Computed values

Calculations on CsCuCl₃ [C2/c, No. 15] with r2SCAN+U+rVV10 yield a mean Bader basin volume (Cs) of 36.0 Å³, a mean Bader basin volume (Cu) of 10.5 Å³ and a mean Bader basin volume (Cl) of 28.3 Å³. Calculations on Hf2TiRh [P4/mmm] with r2SCAN yield a mean Bader basin volume (Hf) of 17.9 Å³, a mean Bader basin volume (Ti) of 15.0 Å³ and a mean Bader basin volume (Rh) of 23.0 Å³. With r2SCAN, we obtain for Ca₆PdAg₂ [Immm, No. 71] a mean Bader basin volume (Ca) of 20.1 Å³, a mean Bader basin volume (Pd) of 55.5 Å³ and a mean Bader basin volume (Ag) of 46.8 Å³. Calculations on V₆PtGa₅ [Immm, No. 71] with r2SCAN yield a mean Bader basin volume (V) of 11.6 Å³, a mean Bader basin volume (Pt) of 21.5 Å³ and a mean Bader basin volume (Ga) of 16.0 Å³.